strontium titanium tin oxide Sr$_2$TiSnO$_6$ in Fm$\bar{3}$m by rigid-ion Morse (force field) (remark: doubtful: the cell and its end members may not have kept one structure) → ΔE$_{mix}$ vs. Pm$\bar{3}$m SrTiO$_3$ and Pm$\bar{3}$m SrSnO$_3$ -2.790 meV atom⁻¹